Computed values

According to SevenNet-0 (machine-learned potential), Ti2CuPdAl2 (space group C2/m) (remark: without LO-TO splitting) has a highest optical phonon frequency at Γ of 430 1/cm.
At the DFT (PBEsol) level, ZrIrGe (space group #187) (remark: without LO-TO splitting) shows a highest optical phonon frequency at Γ of 242 1/cm.